Calculated properties

When a Si dangling bond (backed by two Si and one O) with added NH2 near the interface of La-doped HfO2/SiO2 on Si(001) (0.4 Å inside the Si from interface 4, where its bottom (001) surface meets SiO₂) is calculated with HISS (remark: one site in one model; the site was built around H, so may be tight; a lower structure may be missing; its depth differs with its charge; not checked against measurements), the NH₂ binding energy (positive = bound) vs. the free radical, charge state 0 before and after is 4.46 eV, the NH₂ dissociation energy to the free NH₂ radical, Fermi level at the valence-band edge of silicon is 4.08 eV, the energy to remove the bound NH₂ as a free radical, with EF at mid-gap of Si is 4.46 eV and the passivation energy relative to a free NH₂ radical (positive for binding), EF at the conduction-band edge of Si is 4.46 eV.
When a Si dangling bond (backed by three Si) with added NH2 near the interface of SiO2 on Si0.75Ge0.25(001) strained to Si (at a depth of 0.8 Å in the Si₀.₇₅Ge₀.₂₅ from interface 2) is calculated with HISS (remark: one site in one model; the site was built around H, so may be tight; a lower structure may be missing; its depth differs with its charge; not checked against measurements), the NH₂ binding energy (positive = bound) vs. the free radical, charge state 0 before and after is 3.51 eV, the NH₂ removal energy to a free NH₂ radical with EF at the Si₀.₇₅Ge₀.₂₅ valence-band maximum is 3.51 eV, the binding energy (positive if bound) relative to a free NH₂ radical, Fermi level at mid-gap of Si₀.₇₅Ge₀.₂₅ is 3.51 eV and the Eb(NH₂) relative to the isolated NH₂ radical, Eb > 0 if bound, EF = EC of Si₀.₇₅Ge₀.₂₅ is 3.34 eV.